Simulation summary

Formula & Symmetry & System & Theory & Remark & Result \\
\hline
MgAl2O4 spinel & - & Mg-site W & HSE06 hybrid DFT & a further charge may be stable & highest stable charge state 4 e; lowest charge state that is stable -2 e \\
cubic Sc2O3 & Ia-3 & Ar in an interstitial position & DD-RSH-CAM & the carriers may be the host's own; a lower state may be missing; the guest may have taken a host atom's site; this method missed its lab check & highest stable charge state 2 e \\